Calculated properties

formula; space group; case; method; remark; result
tetragonal La5Ag; P4/mmm; Cd_{Ag} defect, 1 in 4; DFT-r2SCAN; -; substitutional energy -0.2 eV
AsS2; -; V_{S}× defect (next to 1 S) in a sheet, 30-atom cell, S-rich; DFT-HSE06; doubtful: it includes the strain energy of another functional's geometry; E_f 0.9 eV
SrVNiAs2; I-4m2; Cu substituting for Ni, 1 in 5; DFT-r2SCAN; -; substitutional energy 0.3 eV
Zr6CoIn2; P-62m; Hf substituting for Zr (13-fold site), 1 in 18; PET-OMAD-S (machine-learned potential); -; substitutional energy 0.1 eV
hexagonal ordered Cs0.5Rb0.5MnBr3; P-6m2; -; DFT-r2SCAN; not the ground state; ΔH_f -1.7 eV/atom
hexagonal BeLa3CrS7; P6_3; -; DFT-PBEsol; not the ground state; "calculated largest energy gap near the Fermi level 0.425 eV; calculated energy of the lowest unoccupied state relative to the highest occupied state 0.425 eV"
trigonal Zr6Bi2As; P31m; Y_{Zr} defect (11-fold site), 1 in 18; DFT-HSE06; -; substitutional energy -0.5 eV
monoclinic PbCd3S4(010) surface; Cm; 6.3 Å film; DFT-HSE06; -; ionisation energy 5.6 eV